Ga/Nb co-substituted Hf0.5Zr0.5O2 (monoclinic, P21/c) with cation fractions of 12.5% and 12.5%, respectively, fully relaxed, single Hf12Zr12Ga4Nb4O64 SQS by HSE06 (remark: not checked against measurements) -> mean optical dielectric constant 4.51
the reaction SiClF* → SiCl* + F* on Si-terminated TaSi2(10-12) by RPBE//rev-vdW-DF2 (remark: not checked against measurements) -> ΔE_r (each adsorbed species calculated separately) -0.27 eV
monoclinic InGaZnO4 in P2/m, no. 10, nitrogen-vacancy pair (N_O–V_In), Ga and Zn ordered in rows, charge +2, on the In site with 6 O at 2.15 to 2.21 Å and the O site with 1 Ga at 1.94 Å and 3 In at 2.21 to 2.23 Å, atom: O with 1 N at 1.27 Å and 2 In at 2.38 to 2.45 Å, 1.3 Å from the defect by PBEsol ΔSCF on r2SCAN geometries (remark: such values missed their lab check; less sure, as charge may have moved towards the hole) -> O 1s XPS chemical shift vs. the equivalent site in the defect-free crystal 3.24 eV, O 1s BE shift referenced to the mean over O sites in the pristine host 3.01 eV
w-AlN with 12.5% Si and 4.17% compensating vacancies on the cation sublattice, zero pressure, single Al40Si6N48 SQS realization, lowest switching path found with all atoms free to move independently, 48 f.u. by r2SCAN (remark: not checked against measurements) -> transition-state energy for polarization switching, relative to the initial polar state 79.4 meV per formula unit
rutile TiO2 supercell (12 formula units) containing 1 oxygen vacancy and 2 Al substituting for Ti, most stable configuration found, fully relaxed, Pm symmetry, ideal rutile axes, a ≤ b by PBEsol (remark: not checked against measurements) -> lattice parameter a 4.569 Å, length of lattice vector b 4.569 Å, lattice parameter c 2.937 Å, cell volume divided by the number of formula units 30.64 Å3, max. cell-angle deviation from 90° 1.4 degrees
cubic Nb in Im-3m, no. 229, freestanding 2.35 nm thick membrane with (110) surface orientation, made, 10 ML, T = 300 K, I ∥ [001] by RPBE on rescaled r2SCAN geometries (remark: not checked against measurements) -> conductance per unit width in the ballistic limit (Fermi energy shifted by -0.2 eV) 54.5 G₀/nm, conductance per unit width in the ballistic limit (Fermi energy shifted by -0.1 eV) 53.6 G₀/nm, conductance per unit width in the ballistic limit (Fermi energy shifted by +0.1 eV) 48.1 G₀/nm, conductance per unit width in the ballistic limit (Fermi energy shifted by +0.2 eV) 44.0 G₀/nm
a-In-Ga-Zn-O (In:Ga:Zn = 1:1:2) containing an O_i defect, peroxide site, bond lengths at q = 0: O(1)–Ga 1.89 Å, O(1)–Ga 1.97 Å, O(2)–Zn 2.10 Å, O(2)–In 2.14 Å by HISS (remark: a learned potential made the glass; not checked against measurements, and a related check on crystals missed; one site in one model; includes a lasting rearrangement of the glass) -> (0/2-) charge transition level below the CBM 1.42 eV, (0/2-) charge transition level above the VBM 2.05 eV
cyclo[CCCH2CH2CCHCH2CH]* + O* → cyclo[CCCH2CH2CCCH2CH]* + OH* on Rh(211) by r2SCAN+rVV10//rev-vdW-DF2 (remark: not checked against measurements; the slab's lower magnetic state isn't used) -> ΔE_r (each adsorbed species calculated separately) -0.88 eV
unsupported (101) nanosheet comprising 7 cationic layers of m-HfO2 (P21/c), unpassivated by r2SCAN on r2SCAN+rVV10 geometries (remark: not checked against measurements) -> E_surf (mean of both faces) 1.87 J/m^2, ΔE vs. bulk monoclinic (P21/c) 679.4 meV per cation, unsigned vacuum potential jump ΔV_vac between opposite faces 0.00 eV
TiN(001)–amorphous HfO2–TiN(001) junction with O added at an areal density of 5.2 nm⁻², Hf atom (bonded to 6 O at 2.05 to 2.19 Å; 3.0 Å from the defect's centre; 2.9 Å into the amorphous HfO2 from the electrode's outer plane) at an N vacancy (in the electrode's outer plane) in a stack by LAK ΔSCF on r2SCAN geometries (remark: atoms' shifts narrowly missed their lab check; one small model of the interface; the stack has a lower, rebuilt form; atoms move off their sites; the shift's zero is unsure by a few tenths of an eV; the frozen core made Hf's shifts 21% too large in test molecules) -> Hf 4f core-level shift (CLS) referenced to the average binding energy 3 to 5.5 Å from the metal in amorphous HfO2 with the defect absent 0.26 eV
Hf0.5Zr0.5O2 on Si(001) with an interfacial SiO2 layer, O atom (bonded to 1 Si at 1.64 Å and 1 Hf at 1.96 Å with an angle of 127°; 2.0 Å into the amorphous SiO2 from the SiO2/Hf0.5Zr0.5O2 interface nearest the channel's upper face) in a stack by HSE06 (remark: one small model of the interface) -> IAO partial charge on O in the ground state -0.84 e
IrH2F + F channel of gas-phase IrH2F2 dissociation by B2GP-PLYP-D3(BJ)//ωB97X-D3(BJ) (remark: not checked against measurements) -> bond dissociation energy D_0 4.11 eV
Ba-doped antipolar orthorhombic Pbca HfO2 with 3.12% Ba on the cation sites and 1.56% charge-compensating O vacancies on the O sites, ε_xx = ε_yy = -1% referred to the polar phase's (001) plane, this phase's own lowest-energy orientation, one SQS realization, Hf31BaO63 by r2SCAN+rVV10 -> effective coordination number of Ba 7.1, mean bond distance of Ba to its bonded neighbours 2.600 Å, effective coordination number of Hf 6.7, mean bond distance of Hf to its bonded neighbours 2.124 Å, effective coordination number of O 3.3, mean bond distance of O to its bonded neighbours 2.123 Å
an isolated pair of neutral B and W atoms, lowest electronic state found, classical scattering by the repulsive part of the potential, by centre-of-mass energy by scalar-relativistic CCSD(T) (remark: not checked against measurements) -> momentum-transfer cross section at 100 eV 2.51 Å², momentum-transfer cross section at 300 eV 1.47 Å², momentum-transfer cross section at 1000 eV 0.710 Å², momentum-transfer cross section at 3000 eV 0.324 Å²
wurtzite-structure Al0.67Sc0.33N with 8.33% of its cation sites occupied by Ga, (0001)-oriented film at -3% biaxial strain, single Al28Sc16Ga4N48 special quasirandom structure by r2SCAN+rVV10 (remark: this method missed its lab check) -> electromechanical coupling coefficient k_t² 6.4 %
cubic Ag in Fm-3m, no. 225, Co replacing Ag at the peak of the γ-surface path for a 1/6[11-2] displacement on (111) by r2SCAN -> cobalt Bader net charge at the nearest site to the fault plane 0.31 e, d_min(Co–X) at the site nearest the fault plane, X = any neighboring atom 2.793 Å, Bader charge of Co far from the fault 0.32 e, d_NN(Co) far from the fault 2.86 Å, V_rel (far from the fault) -4.4 Å3
cubic PtAl in P213, no. 198, randomly distributed Pt_Al substitutional defects, 6.2 defects per 100 lattice sites, i.e. 12% of the Al sublattice by LDA on PBEsol geometries -> DOS at E_F 0.35 states/(eV atom)
charge-compensated Al-doped tetragonal ZrO2 (P42/nmc) with Al on 6.25% of cation sites and vacancies on 1.56% of O sites, ε_xx = ε_yy = +1% referred to the polar phase's (001) plane, this phase's own lowest-energy orientation, one SQS realization, Zr30Al2O63 by HSE06 on r2SCAN+rVV10 geometries (remark: not checked against measurements; the tetragonal cell is distorted, and is tetragonal only on average) -> calculated E_gap (counting any defect levels) 5.29 eV
amorphous indium-zinc oxide (1:3 In:Zn), Zn atom (bonded to 4 O; 3.90 Å from the defect) at an O vacancy holding one H (charge +1; as H on metal; the missing O was bonded to 1 In and 3 Zn; nearest metals Zn at 2.0 Å, Zn at 2.0 Å, In at 2.4 Å, Zn at 2.4 Å and Zn at 3.2 Å) by LAK on r2SCAN geometries (remark: such values missed their lab check; a learned potential made the glass; the sign means little, as η is near 1) -> ⁶⁷Zn NQCC (C_Q) -16.4 MHz
amorphous InGaZnO_x (In/Ga/Zn molar ratio 4/2/3), Zn atom (bonded to 4 O; 2.63 Å from the defect) at interstitial H (charge -1; as a hydroxyl; nearest metals Zn at 2.4 Å, Zn at 2.4 Å, Ga at 2.5 Å, Zn at 2.6 Å and Ga at 2.8 Å) by r2SCAN (remark: not checked against measurements; a learned potential made the glass; it may ionize in a larger cell; metals trap two of the electrons, and in HSE06 such forms are almost never as stable as charge +1; without the cell's charged background, about 0.2 eV higher per unit of positive charge; with the core hole its sign may differ) -> Zn 1s BE shift (initial state only) vs. mean Zn BE of the defect-free film 0.25 eV, initial-state ΔBE(Zn 1s) vs. the same atom without the defect -0.27 eV
Hf0.5Zr0.5O2 (polar orthorhombic, No. 29) doped with Nb on 6.25% of cation sites and N on 3.12% of anion sites, zero stress, single Hf15Zr15Nb2O62N2 SQS, homogeneous polarization switching via Pbcm, O ions crossing the cation planes by r2SCAN+rVV10 -> mean anion displacement between the two polarization states, relative to the cations 0.689 Å, average effective charge carried by an anion during switching -2.03 e
fluorinated monoclinic ZrO2(-111), with 18.0 F per nm², ligand transfer F* + AlCl(CH3)2 → Cl* + AlF(CH3)2, which hands Cl to a top Zr atom (originally bonded to 5 F and 3 O), 1.33 nm² cell by rev-vdW-DF2//r2SCAN+rVV10 (remark: not checked against measurements; the starting site has a lower form; the surface is metastable, as it has a lower form) -> energy of adsorption before the reaction step (negative if bound) -1.19 eV, reaction energy to the adsorbed products, referenced to the separated reactants, excluding desorption -1.11 eV, reaction energy with the surface in its lowest-energy configuration found, separated reactants to separated products 0.16 eV
gas-phase reaction NbF5(NHMe2) → NbF5 + HNMe2 by ωB97M(2)//PBE0-D3(BJ) (remark: not checked against measurements) -> bond dissociation enthalpy at 298 K 138.9 kJ mol⁻¹
gaseous ZrMe3⁻, singlet, anion of: trimethylzirconium by ωB97X-D3(BJ) -> r(Zr-C) (center to ligand) 2.252 Å, smallest angle subtended at zirconium by two bonded carbon atoms 118 degrees, maximum C–Zr–C valence angle 119 degrees